Formula & Symmetry & Theory & Remark & Result \\
\hline
TlTaF8 & P-1 & r2SCAN+rVV10 & - & formation energy ΔE$_{cp}$ relative to the most competing phases 20 meV atom⁻¹ \\
InBaI$_{3}$ & Pnma & r2SCAN & - & formation energy ΔE$_{cp}$ relative to the most competing phases 25 meV atom⁻¹ \\
Ta$_{4}$In$_{2}$O$_{11}$ & R$\bar{3}$c & r2SCAN & with spin-orbit coupling & formation energy ΔE$_{cp}$ relative to the most competing phases 52 meV atom⁻¹ \\
SnPt$_{6}$Te & I4mm & r2SCAN & with spin-orbit coupling & formation energy ΔE$_{cp}$ relative to the most competing phases 91 meV atom⁻¹ \\
LuTe$_{3}$ & P$\bar{1}$ & r2SCAN+D4 & - & formation energy ΔE$_{cp}$ relative to the most competing phases 108 meV atom⁻¹; DOS at E$_{F}$ 0.19 per eV per atom \\
Pd30Rh6Te23 & P1 & r2SCAN & - & formation energy ΔE$_{cp}$ relative to the most competing phases 43 meV atom⁻¹; DOS at E$_{F}$ 0.41 per eV per atom \\
Pa$_{4}$CuTl$_{11}$F$_{32}$ & Cm & PBE0 & - & formation energy ΔE$_{cp}$ relative to the most competing phases 18 meV atom⁻¹ \\
Mg$_{3}$MnB$_{8}$F$_{32}$ & C2/m & r2SCAN+rVV10 & - & formation energy ΔE$_{cp}$ relative to the most competing phases 4 meV atom⁻¹ \\
Re2Si3 & I4/mmm & r2SCAN & - & formation energy ΔE$_{cp}$ relative to the most competing phases 73 meV atom⁻¹; DOS at E$_{F}$ 0.16 per eV per atom \\
HfY$_{2}$CaSe$_{6}$ & C2/m & r2SCAN+rVV10 & - & formation energy ΔE$_{cp}$ relative to the most competing phases 37 meV atom⁻¹ \\
InNb$_{2}$Ta$_{7}$S$_{2}$ & P4/mmm & r2SCAN & with spin-orbit coupling & formation energy ΔE$_{cp}$ relative to the most competing phases 52 meV atom⁻¹ \\
Ir9Zn5GaSi3 & P3m1 & r2SCAN & - & formation energy ΔE$_{cp}$ relative to the most competing phases 22 meV atom⁻¹; DOS at E$_{F}$ 0.13 per eV per atom \\
Tm2Hf2O7 & P1 & HSE06 & - & formation energy ΔE$_{cp}$ relative to the most competing phases 25 meV atom⁻¹ \\
PbCaGeO$_{4}$ & Pnma & r2SCAN+rVV10 & with spin-orbit coupling & formation energy ΔE$_{cp}$ relative to the most competing phases 43 meV atom⁻¹ \\
Al$_{2}$ReW$_{8}$Si$_{6}$ & I4mm & r2SCAN & - & formation energy ΔE$_{cp}$ relative to the most competing phases 6 meV atom⁻¹; cohesion energy 6.51 eV/atom; DOS at E$_{F}$ 0.18 per eV per atom \\
Be$_{3}$MgTe$_{2}$Se$_{2}$ & Pmn2$_{1}$ & r2SCAN+rVV10 & - & formation energy ΔE$_{cp}$ relative to the most competing phases 57 meV atom⁻¹ \\
Ba4Cu7Sc2AlO6 & Imm2 & r2SCAN & - & formation energy ΔE$_{cp}$ relative to the most competing phases 59 meV atom⁻¹; DOS at E$_{F}$ 0.21 per eV per atom \\
OsRh31Ge16 & Pm & r2SCAN & - & formation energy ΔE$_{cp}$ relative to the most competing phases 24 meV atom⁻¹; cohesion energy 5.42 eV/atom \\
Ba2BiInSeS4 & Cmc21 & r2SCAN+rVV10 & - & formation energy ΔE$_{cp}$ relative to the most competing phases -5 meV atom⁻¹ \\
Zr32BC24N7 & P4/mmm & r2SCAN & - & formation energy ΔE$_{cp}$ relative to the most competing phases 14 meV atom⁻¹ \\
Ba2Ca2MgSi2N6 & C2/c & r2SCAN & - & formation energy ΔE$_{cp}$ relative to the most competing phases 30 meV atom⁻¹ \\
LiCu3Co6O12 & P-31m & r2SCAN & - & formation energy ΔE$_{cp}$ relative to the most competing phases 62 meV atom⁻¹; DOS at E$_{F}$ 0.41 per eV per atom \\
HfRbAsS & P2$_{1}$/m & r2SCAN & - & formation energy ΔE$_{cp}$ relative to the most competing phases 30 meV atom⁻¹ \\
HgK$_{2}$Se & Fm$\bar{3}$m & r2SCAN+rVV10 & with spin-orbit coupling & formation energy ΔE$_{cp}$ relative to the most competing phases 55 meV atom⁻¹ \\
Zr$_{15}$Hf$_{4}$ScLiO$_{39}$ & P1 & r2SCAN & - & formation energy ΔE$_{cp}$ relative to the most competing phases 35 meV atom⁻¹ \\
Ag$_{2}$Te$_{3}$O$_{8}$ & P2$_{1}$2$_{1}$2$_{1}$ & r2SCAN & - & formation energy ΔE$_{cp}$ relative to the most competing phases 46 meV atom⁻¹ \\
La4GeN3 & P21/m & r2SCAN & - & formation energy ΔE$_{cp}$ relative to the most competing phases 27 meV atom⁻¹; DOS at E$_{F}$ 0.29 per eV per atom \\
AuCs$_{2}$N$_{3}$ & P4/mbm & r2SCAN+rVV10 & with spin-orbit coupling & formation energy ΔE$_{cp}$ relative to the most competing phases 45 meV atom⁻¹ \\
BN & R3m & r2SCAN & - & formation energy ΔE$_{cp}$ relative to the most competing phases 66 meV atom⁻¹ \\
BeCN2 & P-3c1 & r2SCAN & - & formation energy ΔE$_{cp}$ relative to the most competing phases 23 meV atom⁻¹ \\
TlDy$_{15}$O$_{25}$ & P1 & r2SCAN & - & formation energy ΔE$_{cp}$ relative to the most competing phases 25 meV atom⁻¹ \\
BaPbBiSbO6 & P21 & r2SCAN & with spin-orbit coupling & formation energy ΔE$_{cp}$ relative to the most competing phases 33 meV atom⁻¹ \\